Formula; Space group; Case; Functional; Au nearest-neighbour distance at the dislocation core [Å]; Loewdin partial charge of the gold atom at the dislocation core [e]; Lowest-energy site to core center distance [Å]; Voronoi excess volume of its most favourable core site before segregation [%]
Rh; Fm-3m; Au solute substituting for Rh at the 60° dislocation with Burgers vector 1/2⟨110⟩, Burgers vector 1/2⟨110⟩, line along ⟨110⟩, glide plane (111), one defect per 8.0 Å of line; PBEsol; 2.64; 0.46; 3.0; 7.3